DFT results

compound & symmetry & theory & E_form [eV atom⁻¹] \\
\hline
tetragonal HfAgPtZn & I-4m2 & r2SCAN meta-GGA & -0.51 \\